Simulation summary

| formula | space group | case | theory | surface energy γ [J/m^2] |
|---|---|---|---|---|
| VMo | Fd-3m | (110) surface, 4.3 Å film | PET-OMAD-S (machine-learned potential) | 2.8 |
| monoclinic zirconium niobium nickel silicide (ZrNbNiSi2) | C2/m | (001) surface plane, 8.2 Å film | DFT-PBEsol | 2.2 |